tetragonal Y$_{2}$Pt$_{2}$Au (P4/mbm, No. 127) by DFT (r2SCAN) -> spectral width of the indefinite-permittivity range 0.00 eV, interband ε$_{2}$ averaged over 800–2500 nm 39
hexagonal YAu$_{5}$ (P$\bar{6}$2m, No. 189) by DFT (r2SCAN) -> spectral width of the indefinite-permittivity range 0.00 eV, interband ε$_{2}$ averaged over 800–2500 nm 31
tetragonal RbCu$_{4}$Se$_{3}$ (P4/mmm, No. 123) by DFT (r2SCAN) -> spectral width of the indefinite-permittivity range 0.00 eV, interband ε$_{2}$ averaged over 800–2500 nm 2.7
tetragonal Mg$_{4}$Zn$_{3}$ (I4/mmm, No. 139) by DFT (r2SCAN) -> spectral width of the indefinite-permittivity range 0.00 eV, interband ε$_{2}$ averaged over 800–2500 nm 56
monoclinic Cu$_{4}$Zn (C2/m, No. 12) by DFT (r2SCAN) -> spectral width of the indefinite-permittivity range 0.00 eV, interband ε$_{2}$ averaged over 800–2500 nm 6.4
orthorhombic Ca$_{2}$IrPdAl$_{4}$ (Amm2, No. 38) by DFT (r2SCAN) -> spectral width of the indefinite-permittivity range 0.00 eV, interband ε$_{2}$ averaged over 800–2500 nm 31
CaAl3 (R-3m) by DFT (r2SCAN) -> spectral width of the indefinite-permittivity range 0.00 eV, interband ε$_{2}$ averaged over 800–2500 nm 63
ScAuZn3 (Imm2) by DFT (r2SCAN) -> spectral width of the indefinite-permittivity range 0.00 eV, interband ε$_{2}$ averaged over 800–2500 nm 31
orthorhombic Np$_{2}$ClF$_{6}$ (Immm, No. 71) by r2SCAN+U -> spectral width of the indefinite-permittivity range 0.51 eV, interband ε$_{2}$ averaged over 800–2500 nm 0.10
Pd3As2 (Ibam) by DFT (r2SCAN) -> spectral width of the indefinite-permittivity range 0.00 eV, interband ε$_{2}$ averaged over 800–2500 nm 43
orthorhombic SrLaAu$_{4}$ (Immm, No. 71) by DFT (r2SCAN) -> spectral width of the indefinite-permittivity range 0.00 eV, interband ε$_{2}$ averaged over 800–2500 nm 25
triclinic Cu$_{7}$ZnAl$_{4}$ (P$\bar{1}$, No. 2) by DFT (r2SCAN) -> spectral width of the indefinite-permittivity range 0.00 eV, interband ε$_{2}$ averaged over 800–2500 nm 26
CaNiGe (P21/c) by DFT (r2SCAN) -> spectral width of the indefinite-permittivity range 0.00 eV, interband ε$_{2}$ averaged over 800–2500 nm 33
monoclinic Y$_{6}$P$_{3}$TeSe$_{2}$ (C2/m, No. 12) by DFT (r2SCAN) -> spectral width of the indefinite-permittivity range 0.41 eV, interband ε$_{2}$ averaged over 800–2500 nm 4.0
orthorhombic Ca$_{2}$Pd$_{2}$P (Immm, No. 71) by DFT (r2SCAN) -> spectral width of the indefinite-permittivity range 1.02 eV, interband ε$_{2}$ averaged over 800–2500 nm 6.8
tetragonal ZnGa$_{3}$Al$_{12}$ (P4/mmm, No. 123) by DFT (r2SCAN) -> spectral width of the indefinite-permittivity range 0.00 eV, interband ε$_{2}$ averaged over 800–2500 nm 56
tetragonal Sc$_{2}$TaAg (P4/mmm, No. 123) by DFT (r2SCAN) -> spectral width of the indefinite-permittivity range 0.00 eV, interband ε$_{2}$ averaged over 800–2500 nm 35
Sr2Rh4ZnGe3 (P-4m2) by DFT (r2SCAN) -> spectral width of the indefinite-permittivity range 0.00 eV, interband ε$_{2}$ averaged over 800–2500 nm 39
Zr6Pt2P (P-62m) by DFT (r2SCAN) -> spectral width of the indefinite-permittivity range 0.00 eV, interband ε$_{2}$ averaged over 800–2500 nm 54
BaAg9In2 (R-3m) by DFT (r2SCAN) -> spectral width of the indefinite-permittivity range 0.00 eV, interband ε$_{2}$ averaged over 800–2500 nm 55
monoclinic Ag$_{8}$In$_{2}$Sn (C2/m, No. 12) by DFT (r2SCAN) -> spectral width of the indefinite-permittivity range 0.00 eV, interband ε$_{2}$ averaged over 800–2500 nm 36
rhombohedral CaScMg$_{2}$Au$_{4}$ (R$\bar{3}$m, No. 166) by DFT (r2SCAN) -> spectral width of the indefinite-permittivity range 0.00 eV, interband ε$_{2}$ averaged over 800–2500 nm 36
monoclinic SrAg$_{3}$Al$_{3}$ (P2$_{1}$/m, No. 11) by DFT (r2SCAN) -> spectral width of the indefinite-permittivity range 0.00 eV, interband ε$_{2}$ averaged over 800–2500 nm 54
hexagonal Hf$_{4}$GePN$_{2}$ (P$\bar{6}$m2, No. 187) by DFT (r2SCAN) -> spectral width of the indefinite-permittivity range 0.00 eV, interband ε$_{2}$ averaged over 800–2500 nm 36